Calculated properties

r2SCAN predicts that Ge-site Ga (site 1 of 2) in Hf3Ge3N8 [C2, #5] (1/6 substitution) has a total spin moment per cell of 1 Bohr magnetons and a maximum atom-resolved spin moment of 0.205 Bohr magnetons.